DFT results

[HSE] MnFeCo2Si2 [P21/c, #14], 2 + 2 superlattice (remark: doubtful: the cell isn't fully relaxed): heat of formation = -0.29 eV atom⁻¹
[rMS-RPBEl] MnVFeSi [F-43m, #216], 1 + 1 superlattice (remark: not the ground state; doubtful: it includes the strain energy of another functional's geometry): heat of formation = -0.29 eV atom⁻¹
[r²SCAN] SrCaPt4Sb4 [P4/nmm, #129], 2 + 2 superlattice: heat of formation = -0.82 eV atom⁻¹
[vdW-DF-cx] MnFeNi4Ga2 [P4/mmm] (remark: doubtful: it includes the strain energy of another functional's geometry): heat of formation = -0.27 eV atom⁻¹
[HSE] alpha-copper gallium oxide: heat of formation = -1.43 eV atom⁻¹
[PET-OMAD-S (machine-learned potential)] MgCdTeSe [P4/mmm, #123], 1 + 1 superlattice: heat of formation = -0.65 eV atom⁻¹
[DFT-LDA] Y2PdAl [Amm2, #38] (remark: doubtful: it includes the strain energy of another functional's geometry): heat of formation = -0.61 eV atom⁻¹
[HSE] MgMnW2O8 [P2, #3], 1 + 1 superlattice (remark: not the ground state): heat of formation = -2.30 eV atom⁻¹
[MACE-MPA-0 (machine-learned potential)] B2 MgLi: heat of formation = -0.06 eV atom⁻¹
[PET-OMAD-S (machine-learned potential)] CdHgSeS [R-3m], 4 + 4 superlattice: heat of formation = -0.28 eV atom⁻¹
[DFT-LDA] TaCo2 [Fd-3m, #227] (remark: doubtful: it includes the strain energy of another functional's geometry): heat of formation = -0.30 eV atom⁻¹
[WC] CrCu2In [Fm-3m, #225]: heat of formation = 0.19 eV atom⁻¹
[r²SCAN] VPdPt [Pmmn, #59], 2 + 2 superlattice: heat of formation = -0.45 eV atom⁻¹
[GGA-PBEsol] Ta2Pd5Ir5 [P2/c, #13], 2 + 2 superlattice: heat of formation = -0.35 eV atom⁻¹
[MACE-MPA-0 (machine-learned potential)] FePdNi4 [P-3m1, #164], 2 + 2 superlattice: heat of formation = 0.05 eV atom⁻¹
[PET-OMat-S (machine-learned potential)] Lu2NAs [R-3m]: heat of formation = -1.47 eV atom⁻¹
[r²SCAN] NiZn3 [I4/mmm, #139]: heat of formation = -0.17 eV atom⁻¹
[SevenNet-l3i5 (machine-learned potential)] AgAuSnO2 [C2/c, #15]: heat of formation = -0.56 eV atom⁻¹
[r²SCAN] Y3Sc3Zn2N2 [R-3m, #166], 1 + 1 superlattice: heat of formation = -0.99 eV atom⁻¹
[GGA-PBEsol] Nb2V2PdIn [Cmm2, #35], 2 + 2 superlattice: heat of formation = -0.14 eV atom⁻¹
[RPA@r²SCAN] CsAlAsH [P3m1, #156]: heat of formation = -0.60 eV atom⁻¹
[PET-OMAD-S (machine-learned potential)] NbAsP [Cm, #8]: heat of formation = -0.67 eV atom⁻¹
[SG4] Mg2Cd4AlGa [C2/m], 2 + 2 superlattice (remark: doubtful: it includes the strain energy of another functional's geometry): heat of formation = -0.01 eV atom⁻¹
[GGA-PBEsol] NbRuCo [P63/mmc, #194]: heat of formation = -0.25 eV atom⁻¹
[HSE] InBiTeSe [R-3m, #166], 2 + 2 superlattice: heat of formation = -0.33 eV atom⁻¹
[HSE] chalcopyrite CuInSe2 [I-42d] (remark: doubtful: it includes the strain energy of another functional's geometry): heat of formation = -0.60 eV atom⁻¹; vs measured: formation enthalpy -200 kJ/mol, or -0.52 eV/atom
[PET-OMat-S (machine-learned potential)] MoCoRhGa [P4/nmm], 1 + 1 superlattice: heat of formation = -0.19 eV atom⁻¹
[optB86b-vdW] Os8AlGa [P4/m, #83], 1 + 1 superlattice (remark: doubtful: it includes the strain energy of another functional's geometry): heat of formation = 0.15 eV atom⁻¹
[GGA-PBEsol] Na2SrSeS [P-3m1, #164], 2 + 2 superlattice: heat of formation = -1.46 eV atom⁻¹
[DFT-LDA] YNi2SiGe [P4/nmm], 1 + 1 superlattice (remark: doubtful: it includes the strain energy of another functional's geometry): heat of formation = -0.80 eV atom⁻¹
[r²SCAN+SOC] LiPdCu6 [P4/mmm, #123], 1 + 1 superlattice: heat of formation = -0.06 eV atom⁻¹
[DFT-LDA] CdZn2Bi2 [P-3m1, #164] (remark: doubtful: it includes the strain energy of another functional's geometry): heat of formation = 0.16 eV atom⁻¹